[r2SCAN] amorphous InGaZnO4 (cooled at 270 K/ps), O atom (bonded to 2 In and 2 Zn; 3.65 Å from the defect) at an O vacancy holding one H (charge +1; as H on metal; the missing O was bonded to 1 In and 3 Zn; nearest metals Zn at 1.9 Å, Zn at 1.9 Å, Zn at 2.3 Å, In at 2.4 Å and Ga at 3.6 Å) (remark: not checked against measurements; a learned potential made the glass; without the cell's charged background, about 0.2 eV higher per unit of positive charge; with the core hole its sign may differ): initial-state O 1s binding-energy shift (relative to its element's mean in the defect-free film) = 0.33 eV, initial-state O 1s binding-energy shift (relative to the same atom without the defect) = 0.25 eV
[r2SCAN] amorphous phase of In-Ga-Zn-O with 2:1:1 cation stoichiometry, O atom (bonded to 3 In; to 4 In without the defect; 3.59 Å from the defect) at an O vacancy (charge +2; the missing O was bonded to 1 In and 2 Ga; nearest metals Ga at 2.3 Å, In at 2.5 Å, Ga at 2.6 Å, In at 3.1 Å and In at 3.6 Å) (remark: not checked against measurements; a learned potential made the glass; without the cell's charged background, about 0.2 eV higher per unit of positive charge; with the core hole its sign may differ): initial-state O 1s binding-energy shift (relative to its element's mean in the defect-free film) = -0.33 eV, initial-state O 1s binding-energy shift (relative to the same atom without the defect) = -0.69 eV